According to HSE06, Ag3HBr4 (space group P21) has a calculated bandgap of 2.31 eV.

At the r2SCAN level, CoPd2Al3 (space group P4/mmm) shows a calculated bandgap of 0.00 eV.

According to GW (G0W0@r2SCAN), Se1 Te1 Zn2 (space group R3m) has a calculated bandgap of 1.88 eV. Experiment gives ZnSe0.5Te0.5 (alloy, F-43m) a band gap of 2.12 eV.

At the HSE06 level, potassium lithium palladium fluoride (K2LiPdF6) (space group I4/mmm) shows a calculated bandgap of 2.69 eV.

According to r2SCAN, the Mg-Ag-Zn compound Mg2Ag3Zn4 (space group C2/m) has a calculated bandgap of 0.00 eV.

At the r2SCAN+rVV10 level, potassium holmium indium iodide (KHoIn2I6) (space group R3) (remark: 4f levels left out) shows a calculated bandgap of 2.88 eV.

According to HSE06, sodium bismuth manganese chloride (NaBiMn2Cl8) (space group P2/m) has a calculated bandgap of 3.94 eV.

According to r2SCAN, Am2 Cu1 O14 S2 Te2 (space group P-1) has a calculated bandgap of 0.66 eV.

At the HSE06 level, thulium chromium oxide (TmCrO4) (space group I4122) (remark: 4f levels left out) shows a calculated bandgap of 1.93 eV.

According to HSE06, calcium manganese gallium sulfide (Ca2MnGaS5) (space group Cmc21) has a calculated bandgap of 0.69 eV.

At the HSE06 level, Cs2Cu2MnCl6 (space group C2/m) shows a calculated bandgap of 3.30 eV.

At the HSE06 level, PZT 75/25 (space group Pm) shows a calculated bandgap of 3.93 eV.

At the HSE06 level, cesium zirconium iodide (Cs3Zr2I9) (space group P63/mmc) shows a calculated bandgap of 1.16 eV.

According to r2SCAN, Nb3CTe3 (space group P21/m) has a calculated bandgap of 0.00 eV.

According to HSE06, Ag2 Ba1 Se1 Si1 Te3 (space group P1) has a calculated bandgap of 0.52 eV.

According to HSE06, RbMnTc2O8 (space group P-3) has a calculated bandgap of 0.00 eV.

According to HSE06, Ga1 Na1 O5 Te1 (space group C2/c) has a calculated bandgap of 3.70 eV.

At the r2SCAN level, HfTiPd2Cu2In2 (space group P-4m2) shows a calculated bandgap of 0.00 eV.

At the HSE06 level, Ca2NiGe (space group R3m) shows a calculated bandgap of 0.00 eV.

At the HSE06 level, K3Ni2O4 (space group P21/m) shows a calculated bandgap of 2.21 eV.

According to HSE06, C18H32MnN2O8P2 (space group P-1) has a calculated bandgap of 2.38 eV.

At the HSE06 level, magnesium thiochromite (space group P-3m1) shows a calculated bandgap of 1.52 eV.

According to HSE06, calcium scandium chromium oxide (Ca2ScCrO6) (space group P21/c) has a calculated bandgap of 1.67 eV.

At the HSE06 level, PbCeN (space group P4/nmm) shows a calculated bandgap of 0.00 eV.